Relaxed structures from a DFT study of the step O-GaMe2* + H2O → O-GaMe(OH)* + CH4 (earlier: GaMe3 binds at O-H and loses Me as CH4) on amorphous InGaZnO4 with 6.9 OH per nm²

They can include metastable forms, forms that only their symmetry keeps from distorting, and reference structures, such as a clean host or a free molecule. Many lattices were held, and may come from another functional. Learned potentials proposed many of the starting structures, and made any amorphous part.

A slab (2 C, 13 Ga, 19 H, 12 In, 55 O and 12 Zn atoms), relaxed in r2SCAN+rVV10 with the first 49 atoms held:
113
Lattice="10.829 0 0 0.3179 10.7511 0 0 0 24" pbc="T T F"
H 6.159 1.301 4.788
H 9.985 6.903 4.75
O 6.706 1.677 5.482
H 1.831 8.44 5.487
O 10.09 6.826 5.7
O 8.868 9.608 5.8
H 6.772 5.285 5.884
O 2.513 8.651 6.131
H 3.297 10.146 6.311
O 6.423 4.947 6.713
Zn 3.717 7.121 6.652
Zn 6.086 3.032 6.78
O 2.601 5.678 6.766
Zn 0.766 6.134 6.838
Ga 9.493 8.29 6.821
In 7.698 0.346 6.874
O 3.888 10.652 6.912
O 5.386 7.717 7.192
O 0.259 7.92 7.801
O 4.489 2.702 7.864
Ga 4.83 9.322 7.923
O 7.258 2.042 8.019
O 1.716 3.176 7.993
Zn 1.709 9.127 7.986
H 9.552 5.044 8.146
O 6.345 10.305 8.126
In 2.622 1.39 8.152
O 10.501 5.272 8.197
O 8.415 7.617 8.2
In 3.377 4.463 8.328
In 6.727 6.307 8.395
O 9.246 10.389 8.537
O 0.994 0.127 8.631
O 3.435 8.629 8.993
In 5.629 1.426 9.35
O 4.987 5.459 9.332
Ga 10.218 0.599 9.431
O 8.09 4.944 9.369
O 9.913 2.411 9.484
Zn 8.079 2.971 9.499
In 7.68 9.351 9.533
In 0.573 3.853 9.64
In 10.23 7.105 9.588
O 3.678 0.929 9.87
O 2.184 5.177 9.933
Zn 4.381 7.154 10.131
O 6.287 7.765 10.135
O 6.467 2.804 10.714
Zn 2.419 8.977 10.718
O 0.564 8.511 10.634
O 6.578 0.069 10.734
O 1.531 2.306 10.835
Zn 5.664 4.567 11.04
O 10.395 5.54 10.964
Ga 8.671 4.977 11.194
O 8.766 8.319 11.21
O 9.952 0.346 11.283
Ga 2.896 1.201 11.624
O 3.305 7.327 11.663
Ga 7.11 7.547 11.834
O 8.901 3.285 11.944
Ga 10.283 9.338 11.855
In 2.301 5.447 12.014
O 7.168 5.714 11.972
O 3.031 10.114 12.092
In 10.771 2.174 12.2
In 6.547 1.263 12.358
O 4.257 4.621 12.414
O 4.456 1.654 12.644
Zn 4.1 8.624 12.916
O 6.011 8.483 12.97
O 0.967 4.063 13.131
O 1.658 1.387 13.255
Ga 4.719 3.254 13.529
O 1.191 6.652 13.516
O 10.818 9.629 13.606
O 7.455 0.046 13.828
O 6.596 2.946 13.784
Ga 8.396 3.36 13.751
H 1.756 7.282 14.016
Zn 1.911 10.329 13.959
O 9.75 2.142 14.214
O 9.101 4.993 14.218
O 8.409 7.925 14.268
Ga 7.045 9.19 14.343
Ga 0.181 5.283 14.358
Zn 9.263 0.33 14.507
O 2.889 8.678 14.49
In 1.472 2.622 14.914
Zn 10.264 8.426 15.02
O 3.621 3.217 15.053
Ga 8.431 6.367 15.269
H 3.336 8.725 15.343
H 3.707 3.994 15.62
O 1.414 0.697 15.785
O 10.276 6.658 15.796
O 0.849 4.357 15.857
O 6.105 9.047 15.897
O 9.959 10.044 16.137
O 7.02 6.022 16.304
H 5.955 9.886 16.342
H 0.671 0.447 16.351
H 6.544 6.85 16.461
H 2.578 6.809 16.607
H 9.287 9.986 16.822
Ga 0.414 5.644 17.245
C 2.028 6.712 17.549
H 9.013 4.563 17.861
H 1.781 7.717 17.904
H 2.695 6.254 18.285
C 9.881 4.904 18.431
H 10.283 4.051 18.984
H 9.534 5.644 19.156

A slab (2 C, 13 Ga, 19 H, 12 In, 55 O and 12 Zn atoms), relaxed in rev-vdW-DF2 with the first 49 atoms held:
113
Lattice="10.829 0 0 0.3179 10.7511 0 0 0 24" pbc="T T F"
H 6.159 1.301 4.788
H 9.985 6.903 4.75
O 6.706 1.677 5.482
H 1.831 8.44 5.487
O 10.09 6.826 5.7
O 8.868 9.608 5.8
H 6.772 5.285 5.884
O 2.513 8.651 6.131
H 3.297 10.146 6.311
O 6.423 4.947 6.713
Zn 3.717 7.121 6.652
Zn 6.086 3.032 6.78
O 2.601 5.678 6.766
Zn 0.766 6.134 6.838
Ga 9.493 8.29 6.821
In 7.698 0.346 6.874
O 3.888 10.652 6.912
O 5.386 7.717 7.192
O 0.259 7.92 7.801
O 4.489 2.702 7.864
Ga 4.83 9.322 7.923
O 7.258 2.042 8.019
O 1.716 3.176 7.993
Zn 1.709 9.127 7.986
H 9.552 5.044 8.146
O 6.345 10.305 8.126
In 2.622 1.39 8.152
O 10.501 5.272 8.197
O 8.415 7.617 8.2
In 3.377 4.463 8.328
In 6.727 6.307 8.395
O 9.246 10.389 8.537
O 0.994 0.127 8.631
O 3.435 8.629 8.993
In 5.629 1.426 9.35
O 4.987 5.459 9.332
Ga 10.218 0.599 9.431
O 8.09 4.944 9.369
O 9.913 2.411 9.484
Zn 8.079 2.971 9.499
In 7.68 9.351 9.533
In 0.573 3.853 9.64
In 10.23 7.105 9.588
O 3.678 0.929 9.87
O 2.184 5.177 9.933
Zn 4.381 7.154 10.131
O 6.287 7.765 10.135
O 6.467 2.804 10.714
Zn 2.419 8.977 10.718
O 0.551 8.513 10.665
O 6.55 0.052 10.759
O 1.532 2.313 10.886
O 10.407 5.539 10.985
Zn 5.641 4.561 11.075
Ga 8.671 4.974 11.214
O 9.943 0.349 11.308
O 8.754 8.314 11.267
Ga 2.906 1.195 11.656
O 3.302 7.319 11.674
Ga 7.082 7.542 11.85
Ga 10.286 9.341 11.921
O 8.898 3.288 12.006
In 2.277 5.442 12.046
O 7.158 5.702 12.005
O 3.016 10.109 12.114
In 10.773 2.174 12.269
In 6.562 1.261 12.391
O 4.253 4.627 12.471
O 4.461 1.647 12.695
O 6.005 8.432 13.04
Zn 4.081 8.614 12.957
O 0.969 4.074 13.205
O 1.652 1.374 13.338
Ga 4.716 3.253 13.598
O 1.19 6.684 13.585
O 10.776 9.619 13.707
O 6.601 2.941 13.843
Ga 8.399 3.403 13.829
O 7.424 0.029 13.899
H 1.781 7.288 14.109
Zn 1.9 10.323 14.074
O 9.745 2.162 14.306
O 9.103 5.055 14.296
Ga 0.203 5.307 14.455
Ga 6.919 9.219 14.469
Zn 9.207 0.353 14.609
O 2.916 8.68 14.571
O 8.306 7.999 14.691
In 1.483 2.612 15.017
O 3.654 3.201 15.158
Zn 10.234 8.471 15.21
H 3.501 8.817 15.346
Ga 8.433 6.336 15.489
H 3.727 4.006 15.704
O 5.67 9.308 15.814
O 1.468 0.69 15.921
O 0.895 4.376 15.951
O 10.298 6.669 15.958
H 5.602 10.202 16.19
O 10.044 10.157 16.281
H 0.662 0.44 16.423
O 7.09 5.705 16.511
H 6.513 6.436 16.796
H 2.573 6.95 16.776
H 9.393 10.123 17.002
Ga 0.468 5.628 17.399
C 2.093 6.687 17.733
H 9.107 4.415 17.996
H 2.813 6.117 18.34
H 1.862 7.621 18.269
C 9.953 4.813 18.576
H 10.411 3.985 19.139
H 9.559 5.542 19.301

A slab (2 C, 13 Ga, 19 H, 12 In, 55 O and 12 Zn atoms), relaxed in PBEsol with the first 49 atoms held:
113
Lattice="10.829 0 0 0.3179 10.7511 0 0 0 24" pbc="T T F"
H 6.159 1.301 4.788
H 9.985 6.903 4.75
O 6.706 1.677 5.482
H 1.831 8.44 5.487
O 10.09 6.826 5.7
O 8.868 9.608 5.8
H 6.772 5.285 5.884
O 2.513 8.651 6.131
H 3.297 10.146 6.311
O 6.423 4.947 6.713
Zn 3.717 7.121 6.652
Zn 6.086 3.032 6.78
O 2.601 5.678 6.766
Zn 0.766 6.134 6.838
Ga 9.493 8.29 6.821
In 7.698 0.346 6.874
O 3.888 10.652 6.912
O 5.386 7.717 7.192
O 0.259 7.92 7.801
O 4.489 2.702 7.864
Ga 4.83 9.322 7.923
O 7.258 2.042 8.019
O 1.716 3.176 7.993
Zn 1.709 9.127 7.986
H 9.552 5.044 8.146
O 6.345 10.305 8.126
In 2.622 1.39 8.152
O 10.501 5.272 8.197
O 8.415 7.617 8.2
In 3.377 4.463 8.328
In 6.727 6.307 8.395
O 9.246 10.389 8.537
O 0.994 0.127 8.631
O 3.435 8.629 8.993
In 5.629 1.426 9.35
O 4.987 5.459 9.332
Ga 10.218 0.599 9.431
O 8.09 4.944 9.369
O 9.913 2.411 9.484
Zn 8.079 2.971 9.499
In 7.68 9.351 9.533
In 0.573 3.853 9.64
In 10.23 7.105 9.588
O 3.678 0.929 9.87
O 2.184 5.177 9.933
Zn 4.381 7.154 10.131
O 6.287 7.765 10.135
O 6.467 2.804 10.714
Zn 2.419 8.977 10.718
O 0.564 8.511 10.637
O 6.566 0.066 10.742
O 1.525 2.3 10.849
O 10.402 5.54 10.963
Zn 5.668 4.568 11.054
Ga 8.676 4.977 11.189
O 8.763 8.317 11.216
O 9.946 0.347 11.284
Ga 2.897 1.193 11.629
O 3.305 7.322 11.659
Ga 7.104 7.539 11.833
Ga 10.287 9.34 11.858
O 8.906 3.298 11.964
In 2.303 5.431 12.025
O 7.175 5.707 11.981
O 3.031 10.106 12.099
In 10.77 2.173 12.223
In 6.54 1.249 12.375
O 4.269 4.622 12.43
O 4.453 1.642 12.656
Zn 4.097 8.615 12.916
O 6.007 8.446 12.994
O 0.964 4.052 13.163
O 1.657 1.374 13.273
Ga 4.712 3.241 13.539
O 1.233 6.626 13.547
O 10.801 9.623 13.619
O 6.595 2.927 13.797
Ga 8.393 3.368 13.768
O 7.398 0.024 13.893
H 1.807 7.285 14.036
Zn 1.892 10.327 13.992
O 9.725 2.117 14.22
O 9.107 4.977 14.31
O 8.426 7.925 14.345
Ga 0.209 5.278 14.407
Ga 7.023 9.144 14.385
Zn 9.214 0.311 14.507
O 2.866 8.652 14.475
In 1.475 2.601 14.945
O 3.63 3.198 15.074
Zn 10.277 8.434 15.061
H 3.337 8.695 15.329
Ga 8.46 6.366 15.356
H 3.675 4.018 15.601
O 1.417 0.672 15.816
O 10.324 6.664 15.84
O 0.889 4.347 15.9
O 6.02 8.933 15.897
O 10.056 10.091 16.149
H 0.583 0.404 16.266
O 7.074 6.127 16.449
H 5.961 9.736 16.441
H 6.594 6.987 16.49
H 2.601 6.859 16.752
H 9.43 10.052 16.891
Ga 0.438 5.618 17.308
C 2.052 6.651 17.687
H 8.936 4.734 17.949
H 1.806 7.613 18.165
H 2.727 6.101 18.364
C 9.891 4.888 18.478
H 10.224 3.919 18.886
H 9.699 5.567 19.326

A slab (1 C, 13 Ga, 17 H, 12 In, 56 O and 12 Zn atoms), relaxed in r2SCAN+rVV10 with the first 49 atoms held:
111
Lattice="10.829 0 0 0.3179 10.7511 0 0 0 25" pbc="T T F"
H 6.159 1.301 4.788
H 9.985 6.903 4.75
O 6.706 1.677 5.482
H 1.831 8.44 5.487
O 10.09 6.826 5.7
O 8.868 9.608 5.8
H 6.772 5.285 5.884
O 2.513 8.651 6.131
H 3.297 10.146 6.311
O 6.423 4.947 6.713
Zn 3.717 7.121 6.652
Zn 6.086 3.032 6.78
O 2.601 5.678 6.766
Zn 0.766 6.134 6.838
Ga 9.493 8.29 6.821
In 7.698 0.346 6.874
O 3.888 10.652 6.912
O 5.386 7.717 7.192
O 0.259 7.92 7.801
O 4.489 2.702 7.864
Ga 4.83 9.322 7.923
O 7.258 2.042 8.019
O 1.716 3.176 7.993
Zn 1.709 9.127 7.986
H 9.552 5.044 8.146
O 6.345 10.305 8.126
In 2.622 1.39 8.152
O 10.501 5.272 8.197
O 8.415 7.617 8.2
In 3.377 4.463 8.328
In 6.727 6.307 8.395
O 9.246 10.389 8.537
O 0.994 0.127 8.631
O 3.435 8.629 8.993
In 5.629 1.426 9.35
O 4.987 5.459 9.332
Ga 10.218 0.599 9.431
O 8.09 4.944 9.369
O 9.913 2.411 9.484
Zn 8.079 2.971 9.499
In 7.68 9.351 9.533
In 0.573 3.853 9.64
In 10.23 7.105 9.588
O 3.678 0.929 9.87
O 2.184 5.177 9.933
Zn 4.381 7.154 10.131
O 6.287 7.765 10.135
O 6.467 2.804 10.714
Zn 2.419 8.977 10.718
O 0.551 8.524 10.631
O 6.556 0.054 10.739
O 1.541 2.339 10.864
Zn 5.656 4.553 11.047
O 10.398 5.536 10.956
Ga 8.674 4.983 11.193
O 9.957 0.336 11.287
O 8.75 8.308 11.251
Ga 2.89 1.202 11.644
O 3.326 7.338 11.662
Ga 7.078 7.538 11.81
O 8.907 3.289 11.929
Ga 10.281 9.33 11.881
In 2.327 5.437 12.012
O 7.163 5.708 11.969
O 3.029 10.12 12.083
In 10.759 2.167 12.199
In 6.525 1.243 12.368
O 4.291 4.648 12.458
O 4.442 1.683 12.663
Zn 4.081 8.651 12.937
O 5.997 8.343 13.041
O 0.972 4.074 13.202
O 1.613 1.359 13.27
O 1.183 6.668 13.367
Ga 4.738 3.271 13.582
Ga 8.406 3.396 13.732
O 10.721 9.571 13.664
O 6.618 2.895 13.784
O 7.746 10.703 13.787
H 1.69 7.316 13.899
Zn 1.839 10.318 14.009
O 9.063 5.097 14.129
O 9.713 2.137 14.203
Ga 0.162 5.382 14.339
H 5.763 5.987 14.333
Ga 6.89 9.203 14.434
Zn 9.2 0.32 14.494
O 2.87 8.711 14.495
O 8.185 7.928 14.841
In 1.367 2.631 14.913
O 3.553 3.238 15.054
O 6.179 5.594 15.113
Ga 7.914 6.147 15.177
Zn 10.099 8.433 15.183
H 3.402 8.83 15.295
H 3.71 3.984 15.646
O 10.699 6.739 15.727
O 5.591 9.522 15.67
O 1.338 0.717 15.814
H 5.473 10.465 15.82
O 0.524 4.262 15.909
O 9.889 10.134 16.193
H 0.574 0.472 16.355
H 9.182 10.116 16.845
O 8.577 5.533 16.868
Ga 10.555 5.495 17.085
H 7.946 5.132 17.473
C 0.192 5.558 18.961
H 1.271 5.676 19.074
H 10.723 4.633 19.458
H 10.523 6.396 19.451

A slab (1 C, 13 Ga, 17 H, 12 In, 56 O and 12 Zn atoms), relaxed in rev-vdW-DF2 with the first 49 atoms held:
111
Lattice="10.829 0 0 0.3179 10.7511 0 0 0 25" pbc="T T F"
H 6.159 1.301 4.788
H 9.985 6.903 4.75
O 6.706 1.677 5.482
H 1.831 8.44 5.487
O 10.09 6.826 5.7
O 8.868 9.608 5.8
H 6.772 5.285 5.884
O 2.513 8.651 6.131
H 3.297 10.146 6.311
O 6.423 4.947 6.713
Zn 3.717 7.121 6.652
Zn 6.086 3.032 6.78
O 2.601 5.678 6.766
Zn 0.766 6.134 6.838
Ga 9.493 8.29 6.821
In 7.698 0.346 6.874
O 3.888 10.652 6.912
O 5.386 7.717 7.192
O 0.259 7.92 7.801
O 4.489 2.702 7.864
Ga 4.83 9.322 7.923
O 7.258 2.042 8.019
O 1.716 3.176 7.993
Zn 1.709 9.127 7.986
H 9.552 5.044 8.146
O 6.345 10.305 8.126
In 2.622 1.39 8.152
O 10.501 5.272 8.197
O 8.415 7.617 8.2
In 3.377 4.463 8.328
In 6.727 6.307 8.395
O 9.246 10.389 8.537
O 0.994 0.127 8.631
O 3.435 8.629 8.993
In 5.629 1.426 9.35
O 4.987 5.459 9.332
Ga 10.218 0.599 9.431
O 8.09 4.944 9.369
O 9.913 2.411 9.484
Zn 8.079 2.971 9.499
In 7.68 9.351 9.533
In 0.573 3.853 9.64
In 10.23 7.105 9.588
O 3.678 0.929 9.87
O 2.184 5.177 9.933
Zn 4.381 7.154 10.131
O 6.287 7.765 10.135
O 6.467 2.804 10.714
Zn 2.419 8.977 10.718
O 0.541 8.529 10.659
O 6.529 0.039 10.763
O 1.546 2.349 10.915
O 10.41 5.533 10.977
Zn 5.635 4.553 11.078
Ga 8.673 4.983 11.21
O 9.944 0.344 11.309
O 8.744 8.309 11.28
Ga 2.906 1.198 11.671
O 3.322 7.325 11.673
Ga 7.068 7.543 11.838
Ga 10.28 9.334 11.937
O 8.904 3.295 11.993
In 2.302 5.427 12.046
O 7.154 5.701 11.998
O 3.025 10.113 12.105
In 10.763 2.167 12.262
In 6.551 1.249 12.393
O 4.283 4.646 12.507
O 4.454 1.668 12.708
Zn 4.074 8.631 12.965
O 5.996 8.311 13.119
O 1.617 1.351 13.348
O 0.967 4.084 13.281
O 1.176 6.695 13.425
Ga 4.731 3.262 13.643
O 10.702 9.581 13.741
O 6.622 2.889 13.847
Ga 8.408 3.431 13.81
O 7.738 10.695 13.846
H 1.717 7.325 13.968
Zn 1.834 10.315 14.106
O 9.051 5.138 14.239
O 9.719 2.158 14.293
Ga 0.174 5.408 14.436
H 5.725 6.033 14.485
Ga 6.864 9.209 14.526
Zn 9.173 0.345 14.585
O 2.876 8.693 14.55
In 1.369 2.627 15.009
O 8.166 7.956 15.022
O 3.582 3.215 15.152
O 6.148 5.595 15.251
Ga 7.889 6.16 15.328
Zn 10.099 8.456 15.306
H 3.443 8.821 15.34
H 3.756 3.97 15.745
O 5.536 9.537 15.749
O 1.376 0.71 15.937
O 10.745 6.767 15.85
H 5.401 10.494 15.869
O 0.548 4.279 16.01
O 9.921 10.185 16.304
H 0.573 0.466 16.445
O 8.591 5.555 17.02
H 9.21 10.162 16.967
Ga 10.598 5.514 17.213
H 7.975 5.087 17.608
C 0.232 5.545 19.103
H 1.319 5.661 19.218
H 10.756 4.602 19.579
H 10.554 6.381 19.604

A slab (1 C, 13 Ga, 17 H, 12 In, 56 O and 12 Zn atoms), relaxed in PBEsol with the first 49 atoms held:
111
Lattice="10.829 0 0 0.3179 10.7511 0 0 0 25" pbc="T T F"
H 6.159 1.301 4.788
H 9.985 6.903 4.75
O 6.706 1.677 5.482
H 1.831 8.44 5.487
O 10.09 6.826 5.7
O 8.868 9.608 5.8
H 6.772 5.285 5.884
O 2.513 8.651 6.131
H 3.297 10.146 6.311
O 6.423 4.947 6.713
Zn 3.717 7.121 6.652
Zn 6.086 3.032 6.78
O 2.601 5.678 6.766
Zn 0.766 6.134 6.838
Ga 9.493 8.29 6.821
In 7.698 0.346 6.874
O 3.888 10.652 6.912
O 5.386 7.717 7.192
O 0.259 7.92 7.801
O 4.489 2.702 7.864
Ga 4.83 9.322 7.923
O 7.258 2.042 8.019
O 1.716 3.176 7.993
Zn 1.709 9.127 7.986
H 9.552 5.044 8.146
O 6.345 10.305 8.126
In 2.622 1.39 8.152
O 10.501 5.272 8.197
O 8.415 7.617 8.2
In 3.377 4.463 8.328
In 6.727 6.307 8.395
O 9.246 10.389 8.537
O 0.994 0.127 8.631
O 3.435 8.629 8.993
In 5.629 1.426 9.35
O 4.987 5.459 9.332
Ga 10.218 0.599 9.431
O 8.09 4.944 9.369
O 9.913 2.411 9.484
Zn 8.079 2.971 9.499
In 7.68 9.351 9.533
In 0.573 3.853 9.64
In 10.23 7.105 9.588
O 3.678 0.929 9.87
O 2.184 5.177 9.933
Zn 4.381 7.154 10.131
O 6.287 7.765 10.135
O 6.467 2.804 10.714
Zn 2.419 8.977 10.718
O 0.551 8.521 10.643
O 6.545 0.051 10.744
O 1.535 2.33 10.875
O 10.406 5.538 10.958
Zn 5.668 4.559 11.053
Ga 8.681 4.985 11.187
O 9.95 0.338 11.29
O 8.748 8.31 11.253
Ga 2.891 1.191 11.644
O 3.326 7.33 11.657
Ga 7.077 7.534 11.813
O 8.909 3.3 11.944
Ga 10.284 9.335 11.889
In 2.342 5.42 12.023
O 7.171 5.704 11.975
O 3.039 10.111 12.082
In 10.757 2.169 12.217
In 6.527 1.232 12.379
O 4.309 4.646 12.469
O 4.443 1.664 12.669
Zn 4.084 8.635 12.931
O 6 8.305 13.071
O 0.971 4.062 13.22
O 1.61 1.338 13.284
O 1.261 6.637 13.434
Ga 4.734 3.25 13.58
Ga 8.398 3.417 13.746
O 10.706 9.566 13.681
O 6.617 2.879 13.794
O 7.712 10.688 13.837
H 1.782 7.3 13.962
Zn 1.832 10.313 14.052
O 9.694 2.134 14.215
O 9.076 5.099 14.186
Ga 0.187 5.377 14.374
H 5.832 5.96 14.41
Zn 9.175 0.319 14.49
O 2.877 8.703 14.493
Ga 6.866 9.178 14.479
In 1.378 2.618 14.931
O 8.18 7.95 14.966
O 3.571 3.207 15.068
O 6.241 5.57 15.208
Zn 10.102 8.453 15.23
Ga 7.964 6.152 15.28
H 3.473 8.845 15.262
H 3.718 3.977 15.648
O 5.503 9.476 15.657
O 1.338 0.709 15.846
O 10.693 6.748 15.76
H 5.399 10.429 15.824
O 0.576 4.274 15.939
O 9.971 10.183 16.203
H 0.497 0.451 16.292
H 9.289 10.184 16.896
O 8.627 5.553 16.977
Ga 10.613 5.505 17.127
H 8.022 4.993 17.491
C 0.29 5.561 18.99
H 1.377 5.703 19.082
H 10.848 4.614 19.484
H 10.604 6.388 19.501
